{"formula": "tetragonal In(101) grown on orthorhombic SrGa2Te4(010)", "xc": "r2SCAN+rVV10", "minimum distance across the interface d_min [Å]": 3.25, "interface dipole Δ [eV]": 0.63}
{"formula": "cubic Ag(100) grown on orthorhombic PtGeSe(010)", "xc": "r2SCAN+rVV10", "minimum distance across the interface d_min [Å]": 2.66, "interface dipole Δ [eV]": -1.04}